* clean W(110) surface, reaction HfCl4 → HfCl3* + Cl* at a full inhibitor layer of 1,2-ethanedithiol (bound by ethanedithiol → C2H4* + 2 S* + H2; 2.0 per nm²), less one molecule per cell,, surface cell area 1.48 nm², p = 10 Pa: transition-state theory on optB88-vdW//r2SCAN+rVV10 (remark: not checked against measurements; from a constrained structure, not a true saddle; the inhibitors move aside, over an unknown barrier; the product can fall back, so it assumes a further step that takes 1 s; with estimated vibrations) log10(r_net / s⁻¹) per site at 150 °C, competing reactions neglected -2.6, log10(r_net / s⁻¹) per site at 250 °C, competing reactions neglected -2.0, log10(r_net / s⁻¹) per site at 350 °C, competing reactions neglected -1.7